Simulation summary

crystal & space group & system & functional & remark & result \\
\hline
Ca$_2$GaIrO$_6$ & C2/m & +0.75% isotropic strain within the (010) plane & GAM & - & density of states within about 0.2 eV of the Fermi level 0.407 states/eV per atom; spin polarisation near the Fermi level -89.72 %; largest spin moment on one atom 1.046 μB \\
Nb$_3$V$_4$ & R$\bar{3}$m & - & MACE-MPA-0 (machine-learned potential) & doubtful: it relaxed to a cell whose proportions differ from the given one's by over 8%; without LO-TO splitting & highest zone-center phonon frequency 222 cm-1 \\
Cd$_3$Pb$_2$S$_6$Sn & P3m1 & - & r²SCAN & - & formation energy -0.63 eV/atom \\
AuCd$_2$Zn$_3$ & R$\bar{3}$m & (0001) plane strained biaxially by +2%, remaining dimensions unchanged & GGA-PBEsol & - & density of states within about 0.2 eV of the Fermi level 0.249 states/eV per atom; mean in-plane stress, positive in tension 3.359 GPa \\